crystal, symmetry, case, method, electron work function [eV]
HfTiSi4, Amm2, "(010) surface, 7.2 Å film", PBEsol, 4.6
CoCu, C2/m, "(100) surface, 8.2 Å film", PBEsol, 4.4